Computed values

| crystal | space group | system | method | remark | theoretical band-gap energy [eV] |
|---|---|---|---|---|---|
| CrB-type HfAl | Cmcm | - | HSE06 | - | 0.00 |
| Ni1 Pt2 Ta1 | I$\bar{4}$m2 | - | r²SCAN | - | 0.00 |
| Ta5 V1 | P4/mmm | - | PBEsol | - | 0.00 |
| B2 Ru2 Zn1 | P4/mbm | on the lattice of MgRu2B2 | HSE06 | - | 0.00 |
| Cr1 Fe1 Se2 | P$\bar{4}$m2 | - | HSE06 | not the ground state | 0.00 |
| In1 Sc7 | Fm$\bar{3}$m | - | sX-LDA | - | 0.00 |
| Cd1 Se2 Te2 Zn3 | Pm | -3.6% biaxial strain in the (010) plane, other dimensions held | DD-r2SCANH | - | 1.94 |
| InAlPAs | Cc | - | HSE06 | - | 2.07 |
| La4 Se3 Sn1 | I4/mmm | +1.6% uniaxial strain along [100] | HSE06 | - | 0.00 |
| Ag1 O2 Sr1 | C2/m | +2.4% uniaxial strain along [001] | SOGGA11-X | - | 3.28 |
| C1 S2 | R$\bar{3}$c | at 2 GPa | B3PW91 | - | 3.69 |
| Cs1 Na2 Sb1 | R$\bar{3}$m | - | HSE06 | - | 0.85 |
| In1 Pd1 Sn1 | P4$_2$/mmc | - | HSE06 | - | 0.00 |
| YCuS2 | Cm | - | HSE06 | - | 2.48 |
| As1 Ga4 P1 Sb2 | Pmm2 | +1.5% uniaxial strain along [010], other dimensions held | HSE06 | - | 0.58 |
| Ca1 O6 Sn1 Y2 | R3 | - | GW (G0W0 from PBE) | - | 5.24 |